Simulation summary

crystal, system, functional, remark, result
bare Ru(0001) surface, "RuO4 adsorbed on a full inhibitor layer of butanoic acid (bound by nPrCOOH → C4H7O2* + ½ H2; 6.3 per nm²), less one molecule per cell,, simulation cell cross-section 1.57 nm²", r2SCAN+rVV10, "it binds more strongly between the inhibitors; the adsorbed precursor is ionized, so this holds only at about one per cell", nearest-neighbor distance from the molecule's O to inhibitor H 2.35 angstrom; height of the precursor Ru atom above the topmost heavy atom of the undisturbed layer 1.0 angstrom; net Bader charge on the adsorbed molecule -0.58 e
bare W(110), "bis(acetylacetonato)dioxomolybdenum adsorbed on a full inhibitor layer of acetic acid (bound by AcOH → C2H3O2* + ½ H2; 7.4 per nm²), 1.48 nm² cell", r2SCAN+rVV10, -, nearest-neighbor distance from the molecule's O to inhibitor H 2.16 angstrom; height of the precursor Mo atom above the topmost heavy atom of the undisturbed layer 3.2 angstrom; net Bader charge on the adsorbed molecule -0.23 e